We ran PBEsol Born-Oppenheimer dynamics on Sn displaced from its lattice site in GaSb at −2.5% strain and found that its displacement threshold is 8.87 eV.
We ran DFT-r2SCAN on La3ScO6 (Ia-3) and found that its energy of formation is -3.65 eV per atom.